compound & space group & case & functional & remark & result & experiment \\
\hline
h-boron nitride & P6$_{3}$/mmc & - & r2SCAN & - & CBM effective mass 0.54 mₑ & - \\
ZrSi$_{2}$O$_{6}$ & C222 & - & r2SCAN & - & average volume per atom 17.0 Å3/atom & - \\
FeNi$_{3}$B$_{2}$ & Fmm2 & - & PET-OMat-S (machine-learned potential) & - & lowest ω$_{opt}$(Γ) (< 0 if imaginary) 99.40 cm⁻¹ & - \\
TaPtAl$_{2}$ & Pmc2$_{1}$ & -2% uniaxial strain along [001] & PBEsol & - & longest Ta bond length in the first coordination shell 2.898 angstrom; average transverse strain 0.724 % & - \\
InTe (indium(II) telluride) & P6$_{3}$/mmc & - & PBE & doubtful & DOS within ~0.2 eV of E$_{F}$ 0.543 states/eV per atom; average Fermi velocity 4.920 10⁵ m/s & - \\
Fe$_{3}$PtB$_{2}$ & Fmm2 & - & PBEsol & - & crystallographic density D$_{x}$ 11.01 g/cm3; mean distance to the closest neighbouring atom 2.185 angstrom; cell length a 4.344 angstrom; lattice parameter b 7.228 angstrom; c 7.384 angstrom; ⟨d⟩ from the Pt site to its 15 NNs 2.552 angstrom & - \\
LuInGaAlO6 & Cm & +2.4% uniaxial strain along [010] & PBE & doubtful & hole eff. mass (directional harmonic avg.) 2.442 mₑ & - \\
ice VIII (H2O) & I41/amd & +1% biaxial strain in the (001) plane, other dimensions held & PBE+D3(BJ) & - & lowest ω$_{opt}$(Γ) (< 0 if imaginary) 181.3 cm⁻¹; direction-averaged optical dielectric constant 2.421 & unstrained H2O (ice I, P63/mmc): electronic permittivity = 1.72 (243 K, square of optical refractive index) \\